formula  symmetry  system  method  remark  threshold Xe ion energy for any lasting displacement damage [eV]  minimum electron kinetic energy to reach the recoil threshold for any residual lattice damage [keV]
tungsten(IV) sulfide  -  primary knock-on tungsten atom, 2H, atom with 6 S neighbours, 150-atom supercell, 0 K, lattice constants from r2SCAN+rVV10, PKA direction ≈3° from [10-10], 65° from the direction to a bonded neighbour, path passing 1.4 Å from the W atom 2.8 Å along it  r2SCAN molecular dynamics  not checked against measurements; the damage lies in a narrow window, as a stronger kick left none; from the kinematics of one head-on collision with a free atom  35.2  1270
boron nitride  F-43m  primary knock-on boron atom, 4-fold coordinated by N, 184 atoms in the cell, 0 K, knock-on direction ≈3° from [100] and 53° from an outward bond vector, B atom 3.6 Å ahead and 0.2 Å off that line  r2SCAN molecular dynamics  not checked against measurements; from the kinematics of one head-on collision with a free atom  122  147